1. initially bare InP(110), after adsorbing 4.1 O per nm², 1.47 nm² cell: r²SCAN+rVV10 (remark: a rebuilt layer, which a real surface needn't reach; from a provisional projection) ICOHP_avg,before of retained In–P back bonds for surface In that ends up bonded to 1 added O -4.53 eV, post-modification mean ICOHP of surviving back bonds to P at surface In bonded to 1 added O -4.75 eV